First-principles data

Crystal; Case; Method; Net spin on the atom (in its Voronoi cell) [electrons]; Net s spin on the atom (in its PAW sphere) [electrons]; Net p spin on the atom (in its PAW sphere) [electrons]; Net d spin on the atom (in its PAW sphere) [electrons]
silicon (Si); Al_i center, charge +2, spin 1/2, about Td symmetry, nucleus: Si with 4 Si at 2.36 to 2.43 Å and 1 Al at 2.77 Å, 2.77 Å from the atom with the most spin, mean of 6 alike; HSE06; 0.018; 0.003; 0.002; 0.002